DFT results

We ran r2SCAN meta-GGA on Zr2Pt2Ga intermetallic (C2/c) and found that its density of electronic states at ε_F is 0.85 per eV per atom.
We ran r2SCAN+rVV10 on Cd2SiS4 (I-42m) and found that its stiffness coefficient c11 is 54.4 GPa, its stiffness coefficient c12 is 25.6 GPa, its stiffness coefficient c13 is 35.3 GPa, its stiffness coefficient c33 is 48.4 GPa, its stiffness coefficient c44 is 23.1 GPa and its stiffness coefficient c66 is 15.7 GPa.
We ran r2SCAN meta-GGA on Y4Ga3Al (Pmm2) and found that its yttrium 4d density of states at the Fermi energy per eV per yttrium atom is 0.80, its gallium 4s density of states at the Fermi energy per eV per gallium atom is 0.007, its gallium 4p density of states at the Fermi energy per eV per gallium atom is 0.26 and its aluminum 3p density of states at the Fermi energy per eV per aluminum atom is 0.31.
We ran HSE06 hybrid DFT on strontium silver fluoride (SrAgF4) (I4/mcm) and found that its calculated bandgap is 3.16 eV.